Simulation summary

amorphous SiO2 surface with F at an areal density of 4.1 atoms/nm², N atom (bonded to 2 C and Hf; one of 3 alike) of intact adsorbed Hf(NEt2)4, coverage 0.69 per nm² | r2SCAN ΔSCF on r2SCAN+rVV10 geometries (remark: not checked against measurements; one small patch, and a learned potential made the glass; the surface is metastable, as it has a lower form) | core-level N 1s binding-energy shift (relative to N bonded to 2 C and Hf in gaseous Hf(NEt2)4): 0.65 eV | initial-state part of the N 1s shift (relative to N bonded to 2 C and Hf in gaseous Hf(NEt2)4): 1.22 eV | final-state (screening) part of the N 1s shift (relative to N bonded to 2 C and Hf in gaseous Hf(NEt2)4): -0.57 eV